Calculated properties

At the DFT-r2SCAN level, NbMoB2 (space group Pmc21) shows an average Bader volume of Nb of 12.0 Å3, an average Bader volume of Mo of 13.5 Å3 and an average Bader volume of B of 8.9 Å3.
According to r2SCAN+rVV10, ZrSn₂Br₈ (space group C2/m) has an electron effective mass along a direction 23° from [101] of 0.44 m0, a m_e* along b of 3.7 m0 and an electron effective mass along a direction 11° from [101̄] of 4.1 m0.
According to DFT-r2SCAN, TiPd₃Au₄ (space group Immm) has a N_3d(E_F) of Ti in states/(eV·Ti atom) of 0.89, a N_4d(E_F) of Pd in states/(eV·Pd atom) of 0.19 and a N_5d(E_F) of Au in states/(eV·Au atom) of 0.089.
According to DFT-r2SCAN, SrNb2O6 (space group C2/m) has an average QTAIM charge of Sr of 1.69 e, an average QTAIM charge of Nb of 2.82 e and an average QTAIM charge of O of -1.22 e.
At the DFT-HSE06 level, C2H3Cl3 (space group P21/c) shows a calculated band gap of 6.6 eV.
At the r2SCAN+U+rVV10 level, C₂H₁₀MoN₂O₁₀S₂ (space group C2/c) shows an elastic constant C11 of 44.1 GPa, an elastic constant C12 of 10.2 GPa, an elastic constant C13 of 18.2 GPa, an elastic constant C22 of 57.8 GPa, an elastic constant C23 of 16.3 GPa and an elastic constant C33 of 93.9 GPa.
At the DFT-r2SCAN level, Mg₄Pt₄Si₃ (space group C2/c) shows a N_5d(E_F) of Pt in states/(eV·Pt atom) of 0.11 and a N_3p(E_F) of Si in states/(eV·Si atom) of 0.22.
According to DFT-r2SCAN, MgZr2Pd3 (space group P-3m1) has a main component V_zz of the EFG tensor at Mg of -0.18 ×10²¹ V/m², an asymmetry parameter of the electric field gradient at Mg of 0.00, a magnitude of the Mg quadrupole coupling constant of 0.871 MHz and a highest Mg NQR frequency of 0.261 MHz.
According to DFT-HSE06, YGaF₆ (space group C2/m) has a calculated band gap of 8.5 eV.
According to DFT-r2SCAN, Pt₅Cu₂Au (space group Pbam) has a cell volume per atom of 15 Å^3/atom.
At the r2SCAN+U level, MnCr2O4 (space group Fd-3m) shows a per-atom electron population of the occupied Mn(3d) states of 5.2, an occupied Mn 3d band center relative to the valence band maximum of -2.21 eV, a per-atom electron population of the occupied Cr(3d) states of 4.1, an occupied Cr 3d band center relative to the valence band maximum of -2.23 eV, a per-atom electron population of the occupied O(2p) states of 5.1 and an occupied O 2p band center relative to the valence band maximum of -3.83 eV.
At the r2SCAN+rVV10 level, Tl3Pb2PaS6 (space group C2/m) shows a calculated band gap of 1.8 eV.